Calculated properties

Calculations on cubic La3In5S12 in Ia-3d with r2SCAN+rVV10 (remark: without LO-TO splitting) yield a highest zone-center phonon of 374 cm⁻¹.
With r2SCAN+rVV10, we obtain for AgC2N3 in P3121 (remark: without LO-TO splitting) a highest zone-center phonon of 2388 cm⁻¹.
With r2SCAN+rVV10, we obtain for tetragonal Cs2(N3)Br in P4/mbm (remark: without LO-TO splitting) a highest zone-center phonon of 2098 cm⁻¹.
Calculations on trigonal Tl2SnF6 in P-3m1 with r2SCAN meta-GGA (remark: without LO-TO splitting) yield a highest zone-center phonon of 555 cm⁻¹.
Calculations on YbZn2P2 in P-3m1 with r2SCAN meta-GGA (remark: without LO-TO splitting) yield a highest zone-center phonon of 302 cm⁻¹.
Calculations on rhombohedral Fe3TiSn2(PO4)6 in R3 with r2SCAN+U (remark: without LO-TO splitting) yield a highest zone-center phonon of 1212 cm⁻¹.
Calculations on C40 NbSi2 with r2SCAN meta-GGA (remark: without LO-TO splitting) yield a highest zone-center phonon of 397 cm⁻¹.
Calculations on orthorhombic Zn2(TeO3)F2 in Pnma with r2SCAN meta-GGA (remark: without LO-TO splitting) yield a highest zone-center phonon of 809 cm⁻¹.
Calculations on rhombohedral As8Se9 in R-3m with r2SCAN+rVV10 (remark: has imaginary modes; without LO-TO splitting) yield a highest zone-center phonon of 283 cm⁻¹.
Calculations on Ba4HfRu3O12 in R-3m with r2SCAN meta-GGA (remark: without LO-TO splitting) yield a highest zone-center phonon of 810 cm⁻¹.
Calculations on kukharenkoite-(La) (Ba2La(CO3)3F) with r2SCAN meta-GGA (remark: without LO-TO splitting) yield a highest zone-center phonon of 1506 cm⁻¹.
Calculations on YRhB4 in Pbam with r2SCAN meta-GGA (remark: without LO-TO splitting) yield a highest zone-center phonon of 880 cm⁻¹.